| Crystal | Space group | Functional | Current spin polarisation P [%] |
|---|---|---|---|
| Rb3Ce3CrSe8 | R-3m | r2SCAN+rVV10 | 100 |
| Au2RuCl6 | C2/c | r2SCAN+rVV10 | -33 |
| Mn3ReO6 | P1 | r2SCAN+U | 100 |
| NbVS5 | P21/m | r2SCAN+rVV10 | 9 |